DFT results

B1 aluminum nitride was studied in GW (G0W0@PBE), where its calculated band gap equals 6.35 eV. In experiments on AlN (phase not stated), the band gap is 6.28 eV (5 K, direct, optical absorption). RbCuTaN2 (P-4m2) was studied in DFT-PBE, where its calculated band gap equals 0.00 eV. Within HSE06@PBE, orthorhombic ordered InCl<sub>0.5</sub>Br<sub>0.5</sub> (Amm2) is found to have a calculated band gap of 1.09 eV. Within DFT (LDA), monoclinic Ge<sub>3</sub>Si<sub>2</sub>C<sub>3</sub> (Pm) (+1.6% biaxial strain parallel to (100)) is found to have a calculated band gap of 0.00 eV. trigonal YScInN<sub>3</sub> (yttrium scandium indium nitride) (P3m1) was studied in GW (G0W0@PBE), where its calculated band gap equals 2.01 eV. Within vdW-DF-cx, tetragonal ZnSnO<sub>2</sub> (zinc tin oxide) (P4mm) is found to have a calculated band gap of 1.30 eV. tetragonal Hf<sub>2</sub>MoNb<sub>2</sub>N<sub>5</sub> (hafnium molybdenum niobium nitride) (I4mm) was studied in DFT-PBE, where its calculated band gap equals 0.00 eV. Within DFT-PBEsol, Heusler VFe<sub>2</sub>Al (-4.5% uniaxial deformation along [001], cell otherwise fixed) is found to have a calculated band gap of 0.00 eV. tetragonal Mn-Cd compound MnCd<sub>3</sub> (P4/mmm) (shear strain of +0.75% between the [100] and [001] directions) was studied in DFT-PBE, where its calculated band gap equals 0.00 eV. Within r2SCAN+rVV10, cubic ruthenium(VIII) oxide (RuO<sub>4</sub>) (P-43n) (at a pressure of 2 GPa) is found to have a calculated band gap of 2.47 eV. Within GW (G0W0@PBE), cubic perovskite RbZnF3 (Pm-3m) (+1.5% shear strain between [110] and [001]) is found to have a calculated band gap of 7.07 eV. tetragonal HfTa<sub>2</sub>Nb<sub>2</sub>N<sub>5</sub> (hafnium tantalum niobium nitride) (I4mm) was studied in revTPSS, where its calculated band gap equals 0.00 eV.